Simulation summary

Formula	Symmetry	Theory	Volume [Å3/atom]
Y4Si3H4Br4F10	P-1	DFT (r2SCAN)	17.8
AgGeSbSe3	P21/c	DFT (r2SCAN)	27.8
Sc4Zr3NbN8	R-3m	DFT (r2SCAN)	11.5
Cu3TaTe2Se2	Cmm2	hybrid DFT (HSE06)	25.6
Al2B5	C2/m	DFT (r2SCAN)	8.8
Fe4Sb2O(CO2)2F20	P1	r2SCAN+U+rVV10	13.6
PbSnGeTe3	Cm	r2SCAN+rVV10	31.1
Be3SiO5	P21	DFT (r2SCAN)	8.2